DFT results

TaZr₅Hf₂N₈ in No. 1, oxygen at the nitrogen position (O_N) (site 8 of 8), 1-in-16 replacement; HSE06; density of states within about 0.4 eV of the Fermi level 0.213 states/eV per atom
InGa2AlN2P2 in P1; PBEsol (remark: doubtful: it relaxed to a cell whose proportions differ from the given one's by over 8%); density of states within about 0.4 eV of the Fermi level 0.073 states/eV per atom; energy of mixing from In3AlN2P2 and Ga3AlN2P2 in the Cm structure 39.55 meV/atom
Pt₇Rh₅ in No. 12, palladium at the platinum position (Pd_Pt) (next to 6 Pt and 6 Rh), 1-in-21 replacement; OFR2; density of states within about 0.4 eV of the Fermi level 1.595 states/eV per atom
Ta4GeSi in P4/mcc; r²SCAN; density of states within about 0.4 eV of the Fermi level 0.547 states/eV per atom